## MgHgS2 in P4/mmm
PBE results
elastic constant C13: 56.82 GPa
elastic constant C33: 98.44 GPa
elastic constant C44: 30.45 GPa

## hexagonal Mo₃WS₈ in P6̄m2
rev-vdW-DF2 results
elastic constant C13: 11.06 GPa
elastic constant C33: 52.77 GPa
elastic constant C44: 17.32 GPa
Poisson's ratio (Hill average): 0.213

## wurtzite AlN in P6₃mc
LDA results
elastic constant C13: 103.0 GPa
elastic constant C33: 368.8 GPa
elastic constant C44: 119.3 GPa
Poisson's ratio (Hill average): 0.240
Vickers hardness (empirical estimate): 19.32 GPa
longitudinal speed of sound in a polycrystal: 10.56 km/s
lab value: C13 = 99 GPa (wurtzite, 298 K), C33 = 395 GPa (hexagonal, single crystal, 298 K), C44 = 118 GPa (hexagonal, single crystal, 298 K), Poisson's ratio = 0.25 (hexagonal, ceramic), Knoop hardness = 1200 kgf/mm² (wurtzite, 300 K), longitudinal speed of sound = 10.4 km/s

## hcp Pd
optB86b-vdW results
elastic constant C13: 133.7 GPa
elastic constant C33: 279.3 GPa
elastic constant C44: 29.44 GPa

## tetragonal Ba₄KP₃O in I4/mcm
PBE results
elastic constant C13: 17.72 GPa
elastic constant C33: 64.60 GPa
elastic constant C44: 17.30 GPa
Poisson's ratio (Hill average): 0.250
longitudinal speed of sound in a polycrystal: 3.570 km/s
transverse speed of sound in a polycrystal: 2.060 km/s

## tetragonal TiHfN₂ in P4/mmm
r²SCAN results
elastic constant C13: 124.0 GPa
elastic constant C33: 609.9 GPa
elastic constant C44: 148.1 GPa
Poisson's ratio (Hill average): 0.236
longitudinal speed of sound in a polycrystal: 7.270 km/s
transverse speed of sound in a polycrystal: 4.272 km/s

## rhombohedral HgNa₄Sb₂ in R3̄m
WC results
elastic constant C13: 7.31 GPa
elastic constant C33: 46.23 GPa
elastic constant C44: 3.56 GPa
Poisson's ratio (Hill average): 0.300
longitudinal speed of sound in a polycrystal: 2.831 km/s
transverse speed of sound in a polycrystal: 1.512 km/s

## trigonal Sn₂AuCo in P3̄m1
PBE results
elastic constant C13: 66.51 GPa
elastic constant C33: 187.9 GPa
elastic constant C44: 51.47 GPa
Poisson's ratio (Hill average): 0.317
longitudinal speed of sound in a polycrystal: 3.898 km/s
transverse speed of sound in a polycrystal: 2.018 km/s